We ran r²SCAN+rVV10 on the reaction H2S(g) → SH* + H* (dissociative adsorption) at two bonded surface atoms (bare Si and bare Si) on otherwise H-covered Si(110) (1.25 nm² cell) and found that its r(S-Si), bond formed, in the product geometry is 2.16 Å and its r(H-Si), bond formed, in the product geometry is 1.50 Å.
We ran r²SCAN+rVV10 on the reaction OMe* + BuSH → SBu* + MeOH (BuSH = butanethiol) on α-cristobalite SiO2(101) with 4.9 OCH3 per nm² (1.63 nm² cell) and found that its d_S-Si (new bond, product state) is 2.10 Å.